LAK on r2SCAN geometries predicts that an O atom (bonded to 2 In and 1 Ga; 3.28 Å from the defect) at interstitial H (charge +1; as a hydroxyl; nearest metals Ga at 2.3 Å, In at 2.6 Å, Ga at 2.6 Å, Zn at 2.7 Å and Ga at 2.9 Å) in amorphous InGaZnO4 (remark: such values missed their lab check; a learned potential made the glass) has a ¹⁷O C_Q of 5.84 MHz.